{"compound": "AuGaSiF6", "space_group": "P3", "method": "r2SCAN", "volume [Å³ per atom]": 15.2}
{"compound": "HfTcO4", "space_group": "P2/c", "method": "r2SCAN", "formation energy [eV per atom]": -2.67}